DFT results

Compound; Symmetry; System; experimental value; Theory; Computed band gap [eV]
BaCdO2; Pnma; -; -; HSE03; 2.07
Hf8FeCoZn2; I4/mmm; -; -; r2SCAN+rVV10; 0.00
MoW4Nb; P3m1; -; -; r²SCAN; 0.00
Cd5S4Te; I-4m2; (100) surface, 6.3 Å film; CdS0.8Te0.2 (alloy): optical gap 2.0 eV (film, direct allowed transition, Tauc plot); HSE06; 1.89
Rb2HOBr; P21/m; (010) surface, 8.8 Å film; -; HSE06; 4.59
(11-20) Al2Ta3ZrC2 surface; P3m1; 7.8 Å film; -; HISS; 0.00
NiCu3Al6; P3m1; (11-20) surface, 8.2 Å film; -; r²SCAN; 0.00
SrO; P63/mmc; -; SrO (Fm-3m): band gap 6.0 eV; HSE06; 4.02
PtTaS2Se2; Cm; -; -; HSE12s; 0.00
(010) ordered Mg0.5Zn1.5Rh surface; P21/m; 8.1 Å film; -; PBEsol+DMFT; 0.00
(001) Co2Cr surface; Cmcm; 5.9 Å film; -; PBEsol+DMFT; 0.00
Ce2Ru2Al; -; (010) film, about 10 Å thick; -; HSE12s; 0.00
VCsCl6; C2/m; -; -; HSE03; 1.82
TaHfS2Se2; Cm; nanosheet, 1 layer; -; HISS; 0.00
AlSc4SeS2; P2/m; -; -; HSE06; 0.00
ReMoTaSe6; Cm; -; -; BEEF-vdW; 0.74